According to r2SCAN+rVV10, HfIn₂Te₄ [P3̄m1, trigonal] has a computed band gap of 0.14 eV.
At the hybrid DFT (HSE06) level, Co₄Ce₃CaSi₄ [P4mm, tetragonal] shows a computed band gap of 0.00 eV.
According to hybrid DFT (HSE06), Sb₁₆S₃F₄₂ [P1, triclinic] has a computed band gap of 4.02 eV.
At the G0W0 with spin-orbit coupling level, aluminum arsenate (AlAsO₄) [Cmmm, orthorhombic] shows a computed band gap of 4.56 eV.